Calculated properties

Compound & Symmetry & System & Theory & Remark & Result \\
\hline
an O vacancy near the interface of amorphous SiO2 on β-Ga2O3(-201) & - & 3.1 Å into the amorphous SiO2 from interface 2, at a site bonded to 2 Si, Fermi level at the VBM of β-Ga2O3, against O2 molecules & HISS & one site in one model; not checked against measurements & ΔH$_f$ (q = 0) 5.66 eV \\
hexagonal 2H-MoS$_2$ (P63/mmc) with S sites 2.08% occupied by N (7.7×10²⁰ dopants/cm³) & - & bulk layered material, ordered neutral dopants, lattice constants fixed at pristine r2SCAN+rVV10 values, SOC neglected & LAK on r2SCAN+rVV10 geometries & not checked against measurements & ΔE on doping of the lowest split VBM level -0.613 eV; weight of the lowest split VBM level in the spectral function 16 %; shift caused by doping in the second lowest of the levels split from the top of the valence band 0.165 eV; VBM spectral weight (second split component from the bottom) 80 % \\
amorphous In-Ga-Zn oxide (In:Ga:Zn = 1:2:1) & - & Zn atom (bonded to 4 O; 3.59 Å from the defect) at an O vacancy (charge +2; the missing O was bonded to 2 Ga and 1 Zn; nearest metals Ga at 2.5 Å, Zn at 2.7 Å, Ga at 2.7 Å, Ga at 2.9 Å and Ga at 3.1 Å) & DFT-r2SCAN & such values missed their lab check; a learned potential made the glass & nuclear quadrupole coupling constant C_Q of ⁶⁷Zn -35.7 MHz; electric field gradient asymmetry parameter 0.20 \\
V_As defect in the interface region of Al$_2$O$_3$ on In$_{0.5}$Ga$_{0.5}$As(110) & - & 0.6 Å into the In0.5Ga0.5As from interface 1, the upper (110) face of In0.5Ga0.5As against Al2O3, at a site bonded to 1 Al + 2 Ga + 1 In & DFT-HSE06 & one site in one model; this method missed its lab check & 115In isotropic hyperfine interaction at the main spin-bearing atom, charge state +2 2272.9 MHz \\
calcium-doped cubic rocksalt AlN (6.25% of cation sites) with a compensating nitrogen deficiency of 2.08% of the N sites & - & unstressed, disorder represented by a single Al$_{45}$Ca$_3$N$_{47}$ quasirandom cell & HSE06 on r2SCAN+rVV10 geometries & the same calculation in r2SCAN+rVV10 missed its lab check & E − E$_{wz}$ 282.1 meV per formula unit \\
HZO & Pc & tantalum at the hafnium position ($\mathrm{Ta_{Hf}}$), polar orthorhombic phase, Hf and Zr in alternate (001) planes, charge -2, spin 1/2, about C1 symmetry, nucleus: O with 1 Ta at 2.06 Å, 1 Hf at 2.13 Å and 1 Zr at 2.15 Å, 2.06 Å from the atom with the most spin & DD-PBE0 on HSE06 geometries & this charge is never the stable one & ¹⁷O Fermi contact term 0.21 MHz; anisotropic part b of the ¹⁷O hyperfine interaction (A∥ = a$_{iso}$ + 2b) -3.73 MHz; quadrupolar coupling constant χ of oxygen-17 2.26 MHz; Voronoi spin population of the atom 0.040 electrons \\
β-Si3N4(0001) with 6.0 NH2 and 6.0 NH per nm² & - & band of the antisymmetric Si-N stretch of NH bonded to two Si (one mode per cell) at the reacting site after the step N-H* + HfBr4 → N-HfBr3* + HBr, 1.5 nm² cell & DFT-PBEsol & not checked against measurements; the product may have lower forms; rough, from few k-points & total in-plane IR intensity per cell (both components added) 390 km/mol \\
a (001) superlattice of perovskite BaTiO3 and BaZrO3 & - & 2 and 2 cation planes in turn, stress-free, space group Pnc2, pseudocubic axes a ≤ b, single domain at 0 K and fixed strain & DFT-PBEsol & the same calculation in r2SCAN+rVV10 missed its lab check; the cell is polar, so this may be a frozen ferroelectric's response & lowest eigenvalue of ε(0) 31.0; intermediate principal component of the diagonalized static dielectric tensor 37.3; ε$_{static}$ (largest eigenvalue) 60.8 \\
monoclinic HfO2(010) between Mo(110) electrodes with 5.6 more O per nm² & - & O atom (bonded to 1 Mo at 1.93 Å and 1 Hf at 1.98 Å with an angle of 111°; 2.4 Å from the defect's centre; 2.0 Å into the monoclinic HfO2(010) from the electrode's outer plane) at interstitial H (4.1 Å into the monoclinic HfO2(010) from the electrode's outer plane) in a stack & LAK ΔSCF on r2SCAN geometries & atoms' shifts narrowly missed their lab check; one small model of the interface; includes a wider rearrangement of the stack; atoms move off their sites & E$_B$(O 1s, with defect) − E$_B$(O 1s, same atom without defect) -1.34 eV \\
Rh(acac)(cod)/O$_2$/H$_2$ process for thermal Rh ALD on Rh(100) & - & doses: 10 Pa for 2 s then 100 Pa for 10 s then 100 Pa for 10 s, with 5 s purges, acac: acetylacetonate, cod: 1,5-cyclooctadiene & a mean-field microkinetic model on r2SCAN+rVV10//rev-vdW-DF2 (worse than guessing on published processes) & this model missed its lab check; the model has no sink for the precursor's carbon, so any that stays limits growth; saturation is unsure, as dense layers rebuild the surface & T$_{low}$ of the atomic layer deposition window, scanned from 50 to 400 °C 175 °C \\
zinc blende boron monophosphide & F-43m, #216 & B-site Cu, -2 charge state, excluding phonon scattering by free carriers & r2SCAN + T-matrix and Boltzmann transport & this method missed its lab check on dopants that give free carriers & defect concentration n$_d$ that lowers κ$_L$ by 10% at 300 K 1.3e+18 per cm³; defect concentration n$_d$ that lowers κ$_L$ by 50% at 300 K 3.4e+19 per cm³ \\
4H-silicon carbide & - & carbon–carbon defect pair ($\mathrm{C_{Si}}$–$\mathrm{C_{Si}}$), 4H polytype, charge +1, spin 1/2, on the quasi-cubic site of Si and the quasi-cubic site of Si, about C1 symmetry, nucleus: Si with 4 C at 1.87 to 1.90 Å, 1.9 Å from the atom with the most spin & DFT-HSE06 & - & Voronoi spin population of the atom 0.007 electrons; integrated s spin density inside the atomic PAW sphere -0.004 electrons; spin-up minus spin-down p occupation in the atom's PAW sphere -0.009 electrons; d-projected spin magnetization within the atom's PAW sphere 0.011 electrons \\
hmds⁻ + SiF$_3$ channel of dissociative electron attachment to gaseous SiF$_3$(hmds) & - & hmds: bis(trimethylsilyl)amido & B2GP-PLYP-D3(BJ)//ωB97X-D3(BJ) & not checked against measurements & 0 K thermochemical threshold energy 2.78 eV \\
bixbyite indium(III) oxide & - & rhodium at the indium position ($\mathrm{Rh_{In}}$), charge +2, spin 1, on the In site with 6 O at a mean 2.18 Å, about Ci symmetry, nucleus: O with 1 Rh at 1.87 Å and 3 In at 2.28 to 2.45 Å, 1.87 Å from the atom with the most spin, mean of 2 alike & r2SCAN on HSE06 geometries & - & quadrupolar coupling constant χ of oxygen-17 -2.81 MHz; Voronoi spin population of the atom 0.300 electrons \\
In-Ga-O in the amorphous phase (In:Ga at. ratio 2:1) & - & O atom (bonded to 2 In and 1 Ga; 2.89 Å from the defect) at an O vacancy holding one H (charge +1; as H on metal; the missing O was bonded to 1 In and 2 Ga; nearest metals Ga at 1.8 Å, Ga at 2.0 Å, In at 2.6 Å, In at 3.3 Å and In at 3.3 Å) & HSE06 on r2SCAN geometries & such values missed their lab check; a learned potential made the glass & oxygen-17 quadrupolar coupling C_Q 3.83 MHz \\
ferroelectric orthorhombic hafnia & - & yttrium–titanium defect pair ($\mathrm{Y_{Hf}}$–$\mathrm{Ti_{Hf}}$), charge 0, spin 1/2, about C1 symmetry, nucleus: Ti with 7 O at 1.88 to 2.29 Å, part of the defect, 2.15 Å from the atom with the most spin & r2SCAN on HSE06 geometries & transition-metal guests' couplings missed their lab check; a lower, rearranged state exists; the electron may be partly the host's own; the orbital term is left out, and may be large; in a test radical the isotropic part was over 25% off the all-electron value & A$_{dip}$(⁴⁷Ti) (A∥ = A$_{iso}$ + 2A_dip) -0.17 MHz \\
orthorhombic Pca2_1 Hf$_{0.5}$Zr$_{0.5}$O$_2$:Mg (3.12% of cation sites) with compensating vacancies on 1.56% and additional uncompensated vacancies on 1.56% of the O sites & - & cell and ions relaxed to zero stress, single Zr$_{16}$Hf$_{15}$MgO$_{62}$ SQS cell, single-domain state, 1 along the long axis, 3 along P measured from the fluorite phase & DFT-HSE06 & not checked against measurements & stiffness matrix element C11 322 GPa; stiffness matrix element C22 394 GPa; stiffness matrix element C33 391 GPa; stiffness matrix element C23 124 GPa; stiffness matrix element C13 91 GPa; stiffness matrix element C12 122 GPa \\
amorphous In-Ga-Zn-O (In:Ga:Zn = 2:3:1) & - & O atom (bonded to 3 Ga; 2.48 Å from the defect) at an O vacancy holding two H (charge 0; as two H on metals; the missing O was bonded to 1 In and 2 Ga; nearest metals In at 1.9 Å, Ga at 2.0 Å, Ga at 2.5 Å, Ga at 3.2 Å and Ga at 3.6 Å) & DFT-r2SCAN & not checked against measurements; a learned potential made the glass; includes a lasting rearrangement of the glass; with the core hole its sign may differ & initial-state ΔBE(O 1s) vs. the O mean in the defect-free film 0.16 eV; O 1s binding energy shift in the initial-state approximation, relative to the same atom without the defect -0.30 eV \\
hydrogen interstitial near the heterointerface of an amorphous La$_2$O$_3$ film on amorphous HfO$_2$ & - & d = 5.3 Å from interface 2 into a-La$_2$O$_3$, first shell: 1 La / 1 O (charge +1), 3 La (charge -1) & TASK & one site in one model; includes a wider rearrangement of the stack; the H stays a proton, with its electrons on the stack's own atoms; the same calculation in HSE06 missed its lab check & Hubbard U of the defect level, U_eff, with q = 0 as the middle charge state -3.37 eV \\
cubic gallium antimonide & F$\bar{4}$3m & under equibiaxial tensile strain in the (111) plane, relaxed along the normal & DFT-r2SCAN & - & E$_{strain}$ at 12% biaxial strain 232.6 meV/atom; E$_{strain}$ at 14% biaxial strain 299.5 meV/atom; E$_{strain}$ at 16% biaxial strain 370.4 meV/atom; E$_{strain}$ at 18% biaxial strain 443.8 meV/atom; E$_{strain}$ at 20% biaxial strain 518.5 meV/atom; E$_{strain}$ at 22% biaxial strain 594.1 meV/atom \\
bare Cu2O(111) & - & F atom (bonded to C; one of 6 alike) of intact adsorbed hexafluoroacetylacetone (enol), coverage 0.81 per nm² & HSE06 ΔSCF on r2SCAN+rVV10 geometries & its lab check passed, but had no case like this; another termination may be more stable; the surface is metastable, as it has a lower form; includes a rearrangement of the slab; at best metastable, as a reacted form is lower; less sure, as electrons probably drifted into a level that the hole pulls down & binding energy E$_b$ of the fluorine 1s level with respect to the vacuum level of the surface without adsorbates (calibrated to one measured line) 692.53 eV \\
gas-phase ligand exchange Cu(dmap)2 + SiH2I2 → Cu(dmap)I + SiH2IOCH(CH2N(CH3)2)(CH3) & - & dmap: 1-dimethylamino-2-propoxide & ωB97M-V//ωB97X-D3(BJ) & - & Eckart-barrier tunneling enhancement factor at the highest saddle point at 100 °C 1; Eckart-barrier tunneling enhancement factor at the highest saddle point at 200 °C 1; Eckart-barrier tunneling enhancement factor at the highest saddle point at 300 °C 1; Eckart-barrier tunneling enhancement factor at the highest saddle point at 400 °C 1 \\
Ge dangling bond backed by two Si and one Ge near the interface of SiO$_2$ on relaxed Si$_{0.5}$Ge$_{0.5}$(001) & - & 0.5 Å into the Si0.5Ge0.5 from interface 2, total charge 0, reaction: Ge-H + H2O → Ge-OH + H2 & DFT-r2SCAN & one path at one site in one model; the products have a lower arrangement; not checked against measurements & energy of the final state with respect to the neutral passivated site alone and a free H$_2$O molecule 0.83 eV \\
single-layer WS$_2$ on top of polar single-layer α-In$_2$Se$_3$ & - & √7×√7 on 2×2 cells, rotated by 19°, the polar layer strained to fit, the polar layer's dipole towards WS2, which lies on its fourfold side & HSE06 on r2SCAN+rVV10 geometries & not checked against measurements & calculated electronic band gap 1.43 eV \\